Task: estimate the r²SCAN result for tetragonal Pd4P [#88].
Answer: volume 14.8 Å³ per atom

Task: estimate the r²SCAN result for MnRh2Pt [P4/mmm].
Answer: colour CIELAB (L*) 86, colour CIELAB (a*) 1, colour CIELAB (b*) 4 and colour CIELAB (C*) 4

Task: estimate the r²SCAN result for monoclinic YZrO3 [#5].
Answer: mean Bader basin volume (Y) 13.0 Å³, mean Bader basin volume (Zr) 13.8 Å³ and mean Bader basin volume (O) 14.1 Å³

Task: estimate the r2SCAN+U result for monoclinic CsTl2FeF6 [#14].
Answer: mean Bader basin volume (Cs) 35.0 Å³, mean Bader basin volume (Tl) 30.6 Å³, mean Bader basin volume (Fe) 7.3 Å³ and mean Bader basin volume (F) 15.7 Å³

Task: estimate the r2SCAN+rVV10 result for trigonal Rb3CaMg2Br9 [#164].
Answer: field gradient Vzz (Ca) -0.199 ×10²¹ V/m², field gradient's asymmetry (Ca) 0.00, quadrupole coupling size (Ca) 0.196 MHz, highest NQR line (Ca) 0.042 MHz, field gradient Vzz (Mg) 0.028 ×10²¹ V/m² and field gradient's asymmetry (Mg) 0.00

Task: estimate the r²SCAN result for rhombohedral Rb2TmTe3O12 [#166] (remark: 4f levels left out).
Answer: states at Fermi level with spin-orbit coupling 0.32 per eV per atom

Task: estimate the r2SCAN+rVV10 result for trigonal Cr3Se4 [#164].
Answer: absorption of a small sphere in water (400 to 700 nm) 14 μm²/μm³ and absorption of a small sphere in water (700 to 1350 nm) 6.4 μm²/μm³

Task: estimate the r²SCAN result for tetragonal Cs2PbZnO4 [#82].
Answer: computed least direct gap with spin-orbit coupling 1.41 eV